Computed values

At the r²SCAN level, SrBiPtO6 [P312] shows a DOS at EF with SOC of 0.57 per eV per atom.
According to r²SCAN, HfNiZn₂ [Cmcm, No. 63] has a real part of the dielectric function at 633 nm of -1.0 and an imaginary dielectric function ε2(633 nm) of 20.